First-principles data

Zr4TiNbN6 [P3m1], Nb_Zr^{0} (site 4 of 4), 48-atom supercell, referenced to the pure elements by HSE06 (remark: doubtful: it includes the strain energy of another functional's geometry) → ΔEf 1.32 eV
TaIrSi [Pnma], Ta_Ir^{0}, 24-atom supercell, referenced to the pure elements by BLYP (remark: doubtful: it includes the strain energy of another functional's geometry) → ΔEf 2.45 eV
Ag8CuIn3 [P3m1], neutral Ag-on-Cu antisite, 48-atom cell, from the pure elements by r²SCAN+rVV10+SOC (remark: doubtful: it includes the strain energy of another functional's geometry) → ΔEf -0.78 eV
Ba4SrSn3O12 [Im-3m], Ba_i^{0}, 40-atom supercell, referenced to the pure elements by PET-OMat-S (machine-learned potential) → ΔEf 0.67 eV
Ti4Nb3N7 [C2/m], neutral Nb vacancy (site 2 of 2), 42-atom cell, from the pure elements by vdW-DF-cx (remark: doubtful: it includes the strain energy of another functional's geometry) → ΔEf 1.92 eV
Cd8S3Se3Te2 [Pm], Se_S^{0} (site 1 of 2), 32-atom supercell, referenced to the pure elements by r2SCAN → ΔEf 0.11 eV
CaAu10Cu2 [P-1], neutral N interstitial, 26-atom cell, from the pure elements by PBEsol → ΔEf 2.29 eV
Ag5Cu [P4/mmm], neutral Ag vacancy (site 3 of 3), 24-atom cell, Cu-rich by PBEsol → ΔEf 1.17 eV
Ga5AlN6 [C222], neutral F interstitial, 24-atom cell, from the pure elements by r2SCAN → ΔEf 1.39 eV
Zr3IrRhAuZn3 [P3], Rh_Zr^{0}, 27-atom supercell, referenced to the pure elements by PET-OMat-S (machine-learned potential) → ΔEf 1.73 eV
RhCu2Al3 [P-3m1], N_i^{0}, 36-atom supercell, referenced to the pure elements by SCAN+rVV10 (remark: doubtful: it includes the strain energy of another functional's geometry) → ΔEf 0.81 eV
InGa3Se3S, Ga_In^{0} in a sheet, 32-atom supercell, referenced to the pure elements by HSE06 (remark: doubtful: it includes the strain energy of another functional's geometry) → ΔEf -0.33 eV
MgHg2Te3 [P3m1], Va_Te^{0} (site 1 of 6), 48-atom supercell, referenced to the pure elements by PBEsol → ΔEf 1.42 eV
ZrNb4CrC6 [P2/m], C_i^{0}, 24-atom supercell, referenced to the pure elements by r²SCAN+rVV10 (remark: not the ground state; doubtful: it includes the strain energy of another functional's geometry) → ΔEf 3.01 eV
Y3AlO6 [R-3], Va_Y^{0}, 40-atom supercell, referenced to the pure elements by MACE-MPA-0+D3(BJ) (machine-learned potential) → ΔEf 12.46 eV
AlB3P4 [R3m], B_P^{0} (site 3 of 4), 32-atom supercell, referenced to the pure elements by r²SCAN+D3(BJ) → ΔEf 1.01 eV
CsMg4As3 [P4/mmm], Cs_i^{0}, 32-atom supercell, referenced to the pure elements by r2SCAN → ΔEf 2.57 eV
In4Ga2PAs5 [Pm], In_Ga^{0} (site 1 of 2), 24-atom supercell, referenced to the pure elements by rev-vdW-DF2 (remark: doubtful: it includes the strain energy of another functional's geometry) → ΔEf 0.36 eV
U2Ir2Sn [P4/mbm], Va_Sn^{0}, 30-atom supercell, referenced to the pure elements by PBEsol → ΔEf 2.86 eV
HfRhNi2 [P4/mmm], C_i^{0}, 32-atom supercell, referenced to the pure elements by r2SCAN → ΔEf -0.44 eV
Ag2GaGeTe4 [I-4], Va_Ga^{0}, 32-atom supercell, referenced to the pure elements by PBEsol → ΔEf 0.22 eV
La2BiO2 [I4/mmm], neutral Bi vacancy, 25-atom cell, from the pure elements by LAK (remark: doubtful: it includes the strain energy of another functional's geometry) → ΔEf 1.16 eV
BaPd2Ge [P63/mmc], Va_Pd^{0}, 32-atom supercell, referenced to the pure elements by PBEsol → ΔEf 0.95 eV
SnGeSiO6 [P312], neutral Li interstitial, 27-atom cell, from the pure elements by MACE-MPA-0+D3(BJ) (machine-learned potential) → ΔEf -1.10 eV